Simulation summary

Compound	Case	Theory	Remark	Result
rutile TiO<sub>2</sub>	zirconium on the titanium site, charge 0, atom: Ti with 6 O at 1.92 to 1.99 Å, 3.0 Å from the defect	PBEsol ΔSCF on r2SCAN geometries	such values missed their lab check, which had only other elements	Ti 2p core-level binding energy shift from the defect-free crystal -0.09 eV
(010)-oriented monoclinic HfO<sub>2</sub> between two (001)-oriented TiN electrodes	Ti atom (bonded to 5 N at 2.02 to 2.20 Å and 1 F at 2.17 Å; bonded to the added F; in the electrode's outer plane) at F on O's site (2.1 Å into the monoclinic HfO2(010) from the electrode's outer plane) in a stack	r2SCAN ΔSCF	atoms' shifts narrowly missed their lab check; one small model of the interface; the stack has a lower, rebuilt form; includes a wider rearrangement of the stack; atoms move off their sites	change in the same atom's Ti 2p binding energy on introducing the defect -0.11 eV
monoclinic HfO<sub>2</sub>	interstitial oxygen complexed with titanium on the hafnium site, charge -2, on the O site with 3 Hf at 2.04 to 2.14 Å, atom: Ti with 7 O at 1.88 to 2.41 Å, part of the defect	r2SCAN ΔSCF	such values missed their lab check, which had only other elements; less sure, as charge may have moved towards the hole	Ti 2p core-level shift with respect to Ti_Hf in the 0 charge state -0.48 eV; Ti 2p XPS shift due to final-state effects (referenced to titanium substituting for hafnium in the 0 charge state) 0.03 eV
tetragonal SrTiO<sub>3</sub>	hydrogen interstitial complexed with a missing titanium atom, charge -3, atom: Ti with 6 O at 1.78 to 2.06 Å, 3.9 Å from the defect	HSE06 ΔSCF on r2SCAN geometries	such values missed their lab check, which had only other elements	Ti 2p core-level binding energy shift from the defect-free crystal -0.53 eV
TiN(001)/a-Al<sub>2</sub>O<sub>3</sub>/TiN(001) stack with 5.2 extra O atoms per nm²	Ti atom (bonded to 5 N at 1.93 to 2.15 Å; 2.2 Å from the defect's centre; 0.3 Å into the electrode from the electrode's outer plane) at an O vacancy (1.9 Å into the amorphous Al2O3 from the electrode's outer plane) in a stack	PBEsol ΔSCF on r2SCAN geometries	atoms' shifts narrowly missed their lab check; one small model of the interface; the stack has a lower, rebuilt form	change in the same atom's Ti 2p binding energy on introducing the defect -0.51 eV; initial-state term of ΔE<sub>B</sub>(Ti 2p) relative to the same atom in the defect-free model -0.41 eV; final-state contribution to the Ti 2p core-level shift relative to the same atom without the defect -0.10 eV